Simulation summary

* Ti₄CN (space group Cmmm), substitutional W on the Ti site (next to 2 C and 1 N), sublattice concentration 1/16: DFT-PBEsol substitutional energy 0.63 eV
* SiS₂, substitutional Cl on the S site in a sheet, sublattice concentration 1/24: PET-MAD-S 1.6+D3(BJ) (machine-learned potential) substitutional energy 0.26 eV
* vanadium cobalt silicide (VCoSi) (space group I4̄m2), substitutional Ta on the vanadium site, biaxially strained by -1% in the ordered crystal's own (001) plane, 1 out of 8: DFT-PBE (remark: doubtful: it includes the strain energy of another functional's geometry) substitutional energy 0.14 eV
* stishovite (SiO₂) (space group P4₂/mnm), substitutional Al on the Si site, sublattice concentration 1/8: SevenNet-l3i5 (machine-learned potential) substitutional energy 0.35 eV
* Co3Pd (space group Pmm2), Ag substituting for Pd, 1 in 8: DFT-r2SCAN (remark: doubtful: it includes the strain energy of another functional's geometry) substitutional energy 1.17 eV
* Mo₄S₃Te₅ (space group P3m1), substitutional Sb on the Te site (site 1 of 5), sublattice concentration 1/15: DFT (LDA) (remark: doubtful: it includes the strain energy of another functional's geometry) substitutional energy 0.67 eV
* titanium niobium germanide (TiNbGe₄) (space group C2), substitutional Mg on the Ti site, sublattice concentration 1/5: DFT-r2SCAN (remark: doubtful: it includes the strain energy of another functional's geometry) substitutional energy 1.78 eV
* Al₂Zr₄CN (space group P3̄m1), substitutional O on the C site, sublattice concentration 1/4: optB88-vdW (remark: doubtful: it includes the strain energy of another functional's geometry) substitutional energy -3.76 eV
* tantalum molybdenum selenide (TaMoSe₄) (space group P6̄m2), substitutional Te on the Se site (next to 3 Ta), sublattice concentration 1/16: PET-OMAD-S (machine-learned potential) (remark: doubtful: it includes the strain energy of another functional's geometry) substitutional energy 0.94 eV
* AlBAs₂ (space group R3m), substitutional C on the As site (next to 1 B), sublattice concentration 1/14: DFT-PBE (remark: doubtful: it includes the strain energy of another functional's geometry) substitutional energy -0.04 eV
* Au (space group Fm-3m), Cu substituting for Au, 1 in 27: DFT-PBE substitutional energy -0.04 eV
* Zn₃Cd₂S₃Te₂ (space group R3m), substitutional Cl on the Te site (site 2 of 2), sublattice concentration 1/8: DFT (LDA) (remark: doubtful: it includes the strain energy of another functional's geometry) substitutional energy 0.11 eV
* SnGe (space group Cm), Sb substituting for Ge (site 1 of 5), 1 in 15: DFT-PBE (remark: doubtful: it includes the strain energy of another functional's geometry) substitutional energy 0.17 eV
* titanium tantalum silicide (TiTaSi₄) (space group C2), substitutional Ga on the Si site (site 4 of 4), sublattice concentration 1/20: DFT-PBE substitutional energy -0.10 eV
* cesium silver bromide (CsAgBr₂) (space group P2₁/m), substitutional S on the Br site (4-fold site), sublattice concentration 1/16: BLYP (remark: doubtful: it includes the strain energy of another functional's geometry) substitutional energy 1.67 eV
* AlIn₂P₂As (space group P3m1), substitutional Si on the P site (next to 3 Al and 1 In), sublattice concentration 1/8: DFT-PBE (remark: doubtful) substitutional energy 1.76 eV